Calculated properties

Crystal	System	Method	e²qQ/h for ¹¹B [MHz]	Spin density integrated over the atom's Voronoi cell [electrons]
hexagonal BN	Al<sub>B</sub>–Be<sub>B</sub> pair, at the measured lattice, charge +1, spin 1, about C1 symmetry, nucleus: B with 3 N at 1.42 to 1.44 Å, 3.18 Å from the atom with the most spin	r2SCAN on HSE06 geometries	3.83	-0.015